DFT results

PbSn4Se5 (R-3m) by PET-MAD-S 1.6 (machine-learned potential) => isotropic shear modulus μ (Hill approximation) 25.21 GPa, polycrystalline Young's modulus (Hill) 64.58 GPa, stiffness matrix element C11 80.99 GPa, stiffness matrix element C12 27.34 GPa, stiffness matrix element C13 38.96 GPa, stiffness matrix element C33 69.89 GPa
MgCoPb (P4/nmm) by PET-OMat-S (machine-learned potential) => isotropic shear modulus μ (Hill approximation) 13.82 GPa, polycrystalline Young's modulus (Hill) 38.11 GPa, stiffness matrix element C11 103.0 GPa, stiffness matrix element C12 19.75 GPa, stiffness matrix element C13 28.06 GPa, stiffness matrix element C33 114.0 GPa
AuAg2Sn4 (C2/m) by PET-OMAD-S (machine-learned potential) => isotropic shear modulus μ (Hill approximation) 19.64 GPa, polycrystalline Young's modulus (Hill) 53.90 GPa, Poisson's ratio (Voigt–Reuss–Hill average) 0.373, aggregate compressional wave velocity VP 3.220 km/s, shear sound speed (polycrystalline) 1.451 km/s, Debye temperature (elastic) 172.4 K
GaAl4N2As3 (I-4m2), at the lattice parameters of InAl4N2As3 by PET-MAD-S 1.6 (machine-learned potential) => isotropic shear modulus μ (Hill approximation) 56.94 GPa, polycrystalline Young's modulus (Hill) 137.4 GPa, stiffness matrix element C11 155.7 GPa, stiffness matrix element C12 27.21 GPa, stiffness matrix element C13 51.73 GPa, stiffness matrix element C33 130.4 GPa
magnesium pyroarsenate (Mg2As2O7) (P-1) by SevenNet-0+D3(BJ) (machine-learned potential) => isotropic shear modulus μ (Hill approximation) 43.79 GPa, polycrystalline Young's modulus (Hill) 113.6 GPa, max. Γ phonon freq. (computed cell) 982.0 cm-1, Poisson's ratio (Voigt–Reuss–Hill average) 0.297, aggregate compressional wave velocity VP 6.245 km/s, shear sound speed (polycrystalline) 3.357 km/s
HgB2C8N8 (P-3m1) by PET-MAD-S 1.6+D3(BJ) (machine-learned potential) => isotropic shear modulus μ (Hill approximation) 5.55 GPa, polycrystalline Young's modulus (Hill) 14.51 GPa, stiffness matrix element C11 24.54 GPa, stiffness matrix element C12 9.80 GPa, stiffness matrix element C13 5.59 GPa, stiffness matrix element C33 22.46 GPa
Cu6GeWSe8 (F-43m) by PET-OMAD-S (machine-learned potential) => isotropic shear modulus μ (Hill approximation) 18.95 GPa, polycrystalline Young's modulus (Hill) 50.90 GPa, stiffness matrix element C11 70.44 GPa, stiffness matrix element C12 45.69 GPa, stiffness matrix element C44 25.23 GPa, Poisson's ratio (Voigt–Reuss–Hill average) 0.343
BaMgPH (P4/nmm) by SevenNet-0 (machine-learned potential) => isotropic shear modulus μ (Hill approximation) 18.96 GPa, polycrystalline Young's modulus (Hill) 49.34 GPa, stiffness matrix element C11 83.27 GPa, stiffness matrix element C12 25.12 GPa, stiffness matrix element C13 26.90 GPa, stiffness matrix element C33 54.39 GPa
Sn2GeN (P63/mmc) by MACE-MPA-0 (machine-learned potential) => isotropic shear modulus μ (Hill approximation) 9.56 GPa, polycrystalline Young's modulus (Hill) 27.22 GPa, stiffness matrix element C11 72.56 GPa, stiffness matrix element C12 62.41 GPa, stiffness matrix element C13 51.80 GPa, stiffness matrix element C33 62.65 GPa
Sr4Pt3P (Pmm2) by PET-OMat-S (machine-learned potential) => isotropic shear modulus μ (Hill approximation) 22.80 GPa, polycrystalline Young's modulus (Hill) 58.92 GPa, Poisson's ratio (Voigt–Reuss–Hill average) 0.292, aggregate compressional wave velocity VP 3.252 km/s, shear sound speed (polycrystalline) 1.763 km/s, Debye temperature (elastic) 194.4 K
In6NP4As (P3m1) by BEEF-vdW => isotropic shear modulus μ (Hill approximation) 27.62 GPa, polycrystalline Young's modulus (Hill) 71.53 GPa, stiffness matrix element C11 97.32 GPa, stiffness matrix element C12 40.67 GPa, stiffness matrix element C13 32.89 GPa, stiffness matrix element C33 115.9 GPa
plutonium monotelluride (PuTe) (Pm-3m) by HSE06 hybrid DFT (remark: doubtful) => isotropic shear modulus μ (Hill approximation) 10.99 GPa, polycrystalline Young's modulus (Hill) 29.99 GPa, stiffness matrix element C11 42.50 GPa, stiffness matrix element C12 34.16 GPa, stiffness matrix element C44 20.53 GPa, Poisson's ratio (Voigt–Reuss–Hill average) 0.365
CS2 (Cmce), at 4 GPa by rVV10 => isotropic shear modulus μ (Hill approximation) 9.28 GPa, polycrystalline Young's modulus (Hill) 25.25 GPa, Poisson's ratio (Voigt–Reuss–Hill average) 0.360
SrAuGa (Pnma) by SevenNet-l3i5 (machine-learned potential) => isotropic shear modulus μ (Hill approximation) 13.07 GPa, polycrystalline Young's modulus (Hill) 35.87 GPa, Poisson's ratio (Voigt–Reuss–Hill average) 0.372, aggregate compressional wave velocity VP 2.832 km/s, shear sound speed (polycrystalline) 1.279 km/s, Debye temperature (elastic) 147.8 K
Sr2ScIn3O8 (R-3m) by DFT (PBEsol) => isotropic shear modulus μ (Hill approximation) 31.03 GPa, polycrystalline Young's modulus (Hill) 86.07 GPa, stiffness matrix element C11 187.5 GPa, stiffness matrix element C12 110.2 GPa, stiffness matrix element C13 89.31 GPa
Ca4SSe3 (Cmmm) by PET-OMAD-S (machine-learned potential) => isotropic shear modulus μ (Hill approximation) 34.33 GPa, polycrystalline Young's modulus (Hill) 84.43 GPa, Poisson's ratio (Voigt–Reuss–Hill average) 0.230, aggregate compressional wave velocity VP 5.186 km/s, shear sound speed (polycrystalline) 3.071 km/s, Debye temperature (elastic) 348.8 K